{"compound": "bare, unpassivated (100) TiN", "system": "surface Ti atom (bonded to H and 5 N; 0.1 Å above the adsorbate-free surface's top heavy atom) beside reacted EtCOOH (split into C3H5O2 (on Ti) and H (on Ti)), surface coverage 0.86 nm⁻²", "method": "r²SCAN ΔSCF on r²SCAN+rVV10 geometries", "remark": "its lab check passed, but had no case like this; other products may be lower", "Ti 2p3/2 BE shift from the substrate signal [eV]": 0.30, "initial-state term of ΔEB(Ti 2p3/2) relative to the substrate line [eV]": 0.22, "Ti 2p3/2 core-level shift from the substrate line (final-state part only) [eV]": 0.08}